r²SCAN gives LaGdPt (Pnma) an atomic volume of 27.2 Å^3/atom. r2SCAN+U gives Co₃F₈ (Cmmm, No. 65) a max. atomic moment of 3.07 μB, a saturation magnetization of 0.44 T and an energetic preference for ferromagnetism over the lowest-lying alternative ordering of -46 meV per magnetic atom.